Computed values

| Formula | Space group | System | Method | Remark | Top optical phonon [cm⁻¹] |
|---|---|---|---|---|---|
| GaAl2P2As | I-4m2 | +1.5% uniaxial strain along [110] | r2SCAN meta-GGA | without LO-TO splitting | 445 |
| rhombohedral CrMo3Ru2 | R-3m | under biaxial strain of +1.2% in the (11-20) plane | DFT (PBEsol) | without LO-TO splitting | 388 |